At the DFT (r2SCAN) level, a Ga atom (bonded to 4 O; 3.98 Å from the defect) at an O vacancy (charge +2; the missing O was bonded to 2 Ga and 2 Zn; nearest metals Ga at 2.1 Å, Ga at 2.3 Å, Zn at 2.4 Å, Zn at 2.7 Å and Ga at 3.6 Å) in amorphous Ga-Zn mixed oxide with a molar Ga-to-Zn ratio of 2:1 (remark: such values missed their lab check; a learned potential made the glass; the sign means little, as η is near 1) shows a quadrupole coupling C_Q of ⁷¹Ga of 17.7 MHz and a field-gradient asymmetry η of 0.90.